formula & symmetry & system & method & remark & result \\
\hline
In$_2$TeSe$_2$(101) slab & I4$_1$md, No. 109 & - & r²SCAN+rVV10 & - & E$_{surf}$ 0.52 J m-2 \\
TiGeO4 & Cmmm & temperature: 300 & Boltzmann equation in the hybrid HSE06 & - & average lattice thermal conductivity at 300 K (HSE06) 18.8 W/(m K); lowest principal lattice thermal conductivity (LTC) at 300 K from an HSE06 phonon BTE calculation 13.41 W/(m K); ratio of largest to smallest principal lattice thermal conductivity at 300 K from the phonon Boltzmann equation at the HSE06 level 2.03; average phonon linewidth-to-frequency ratio at 300 K from the Boltzmann transport equation with HSE06 2.43 %; wave-like tunneling fraction of κ$_L$ at 300 K from the Boltzmann transport equation with HSE06 2.62 % \\
YGeTaO$_6$ & P312, No. 149 & temperature: 300 & DFT (r2SCAN) & - & lattice thermal conductivity along [001] at 300 K obtained by solving the BTE with r2SCAN force constants 5.87 W/(m K) \\
ThLi$_4$Te$_4$ & P$\bar{3}$m1, No. 164 & - & r²SCAN+D4 & - & K$_0$ 16 GPa \\
Ag$_5$LaBa$_2$Se$_6$ & C2/m, No. 12 & - & r²SCAN+rVV10 & - & lattice thermal conductivity κ$_a$ at 300 K from r2SCAN BTE calculations 0.53 W/(m K); b-axis κ$_l$ at T = 300 K obtained by solving the BTE with the r²SCAN functional 0.62 W/(m K); lattice thermal conductivity along [001] at 300 K obtained by solving the BTE with r2SCAN force constants 0.54 W/(m K); phonon mean free path at 50% cumulative lattice thermal conductivity at 300 K (BTE, r2SCAN) 10.1 nm; lattice contribution to the thermal conductivity at 300 K (directional average, single isotope per element, r2SCAN + BTE) 0.57 W/(m K); 4-phonon to total scattering rate ratio for heat-carrying modes (phonon BTE, r2SCAN, 300 K) 23.2 % \\
PtNiS$_2$Cl$_2$ & P2/m, No. 10 & - & Boltzmann equation in r²SCAN+rVV10 & without scattering by spins & r2SCAN+rVV10 anisotropy ratio (max/min) of the lattice thermal conductivity at 300 K 20.4; r2SCAN BTE phonon thermal conductivity κ$_{ph}$ in the direction of poorest heat conduction at 300 K 1.18 W/(m K); average κ$_L$ at 300 K (BTE, r2SCAN) 15.08 W/(m K) \\
Sn$_3$Co$_4$MnTi$_3$Sb & P$\bar{4}$3m, No. 215 & - & DFT (r2SCAN) & - & magnetization M 0.07 μ_B/atom \\
Zr$_3$Ba$_4$TeO$_{12}$ & Im$\bar{3}$m, No. 229 & - & DFT (r2SCAN) & - & cell volume per atom 15.2 A^3/atom \\